Computed values

Within rev-vdW-DF2, the dissociation of adsorbed BH3 into adsorbed BH2 and H on Rh(111) (remark: this method missed its lab check) is found to have an Ea from the adsorbed reactant of 0.10 eV and a saddle-point energy with respect to the gaseous reactant of -2.59 eV.

the reaction CHCHO* → C2H2* + O* on Mo(321) was studied in RPBE//rev-vdW-DF2, where its Ea from the adsorbed reactant equals 0.45 eV.

the decomposition of CH3CH2OH* to CH2CH2OH* + H* on the (0001) surface of ruthenium precovered with ethylbenzene at 1.3 molecules per square nanometer (1.59 nm² cell, PhEt: ethylbenzene) was studied in r2SCAN+rVV10//rev-vdW-DF2 (remark: the same calculation in rev-vdW-DF2 missed its lab check on clean surfaces' barriers), where its Ea from the adsorbed reactant equals 0.78 eV and its reverse activation barrier from the separately adsorbed products equals 0.98 eV.

Within r2SCAN+rVV10//rev-vdW-DF2, MoNCl3(ad) → MoNCl2(ad) + Cl(ad) on β-Mo2N(001) (Mo/N-terminated) (remark: the same calculation in rev-vdW-DF2 missed its lab check; the top lies below the separated reactants or products) is found to have an Ea from the adsorbed reactant of 0.19 eV.

Within rev-vdW-DF2, the reaction AlH2F* → AlH2* + F* on Al-terminated Al3Ti(110) (remark: this method missed its lab check) is found to have an Ea from the adsorbed reactant of 0.57 eV and a saddle-point energy with respect to the gaseous reactant of -1.27 eV.

Within RPBE//rev-vdW-DF2, F-precovered Ir(111) (7.8 × 10¹⁴ F cm⁻²): H2* → 2 H* (lateral cell area: 1.03 nm²) (remark: an adsorbed state may be short-lived) is found to have an Ea from the adsorbed reactant of 0.09 eV.

the formation of CH3NH* and an adsorbed hydrogen atom from CH3NH2* on silicon-terminated C49-type TiSi2(021) (Miller indices for a < c < b) was studied in rev-vdW-DF2 (remark: this method missed its lab check), where its Ea from the adsorbed reactant equals 0.58 eV and its saddle-point energy with respect to the gaseous reactant equals -0.43 eV.

Within optB88-vdW//rev-vdW-DF2, the reaction Al(C2H5)2(hfac)* → Al(C2H5)2* + hfac* on Al-terminated θ-CuAl2(001) (hfac: hexafluoroacetylacetonate) (remark: the same calculation in rev-vdW-DF2 missed its lab check; the barrier may be too low, as DFT didn't follow the whole path; DFT didn't follow the whole path) is found to have an Ea from the adsorbed reactant of 1.25 eV and a saddle-point energy with respect to the gaseous reactant of -1.57 eV.

the dissociation of adsorbed CH2NH into adsorbed CHNH and H on Mo/Si-terminated tetragonal MoSi2(110) was studied in optB88-vdW//rev-vdW-DF2 (remark: the same calculation in rev-vdW-DF2 missed its lab check), where its Ea from the adsorbed reactant equals 0.64 eV and its saddle-point energy with respect to the gaseous reactant equals -1.44 eV.

Within r2SCAN+rVV10//rev-vdW-DF2, CH3NC(CH2)NCH2* → CH3NCCH2* + CH2N* on Si-terminated NiSi2(111) (remark: the same calculation in rev-vdW-DF2 missed its lab check) is found to have an Ea from the adsorbed reactant of 0.99 eV.

Within r2SCAN+rVV10//rev-vdW-DF2, SiCl3CH3(ads) → CH3(ads) + SiCl3(ads) on Cu(111) (remark: the same calculation in rev-vdW-DF2 missed its lab check; a lower path, on which other bonds change too, may exist; only an estimate, as no saddle converged; further bonds break past the saddle) is found to have an Ea from the adsorbed reactant of 1.23 eV and a saddle-point energy with respect to the gaseous reactant of 0.69 eV.